Compound; Space group; Method; Result
BaLaZnRuO6; I-4; r2SCAN; calculated band gap 1.34 eV
Tl5NbS4Cl2; Amm2, orthorhombic; r2SCAN+rVV10; "mean Bader basin volume (Tl) 31.7 Å³; mean Bader basin volume (Nb) 14.3 Å³; mean Bader basin volume (S) 30.9 Å³; mean Bader basin volume (Cl) 32.3 Å³"
Cs2PbBr2F2; I4/mmm, tetragonal; r2SCAN+rVV10 shifted to the HSE06 gap; "refractive index at 589 nm (across c) 1.78; refractive index at 589 nm (along c) 1.97"
Sc4AgGa3; P4/mmm, tetragonal; r2SCAN; "unscreened plasma energy of free electrons 2.93 eV; lowest plasmon 13.69 eV; plasmonic quality −ε1/ε2 at 633 nm 0.06; sunlight absorbed by an opaque piece 46 %; daylight through a 10 nm film 25 %; width of hyperbolic range 0.00 eV"
Sc2InN; R-3m, rhombohedral; r2SCAN; mean interband ε2 from 800 to 2500 nm 16
Cs2TlSb; P21/m, monoclinic; r2SCAN+rVV10; distance to the next valence band 0.04 eV
V2Mn2Ga; I4mm, tetragonal; r2SCAN + spin-orbit coupling; spin magnetisation 0.18 T
Cs2VCl5F; I4mm, tetragonal; r2SCAN+U+rVV10; "electrons per atom (filled shells, F 2p) 5.5; band centre from the valence band top (filled shells, F 2p) -4.52 eV"
Ba8Bi5Te; I-4, tetragonal; r2SCAN+rVV10; "mean Bader charge (Ba) 1.25 e; mean Bader charge (Bi) -1.71 e; mean Bader charge (Te) -1.45 e"
quaternary Heusler MnFeCoSi; -; r2SCAN; "mean Bader charge (Mn) 0.58 e; mean Bader charge (Fe) -0.28 e; mean Bader charge (Co) -0.37 e; mean Bader charge (Si) 0.07 e"
Ba3Bi2WO9; P-3c1, trigonal; r2SCAN; formation energy -2.40 eV/atom
NiPd3Ga4; R3, rhombohedral; r2SCAN; elastic constant (C15) -0.4 GPa